amorphous InGaZnO4 of low density (5.53 g/cm³), O atom (bonded to 1 Ga and 2 Zn; 3.15 Å from the defect) at an O vacancy holding one H (charge +1; as H on metal; the missing O was bonded to 1 In, 1 Ga and 2 Zn; nearest metals Ga at 1.9 Å, Zn at 2.0 Å, In at 2.3 Å, Zn at 2.6 Å and Ga at 3.5 Å); HSE06 on r²SCAN geometries (remark: such values missed their lab check; a learned potential made the glass); electric quadrupole coupling constant C_Q of the O-17 nucleus 4.57 MHz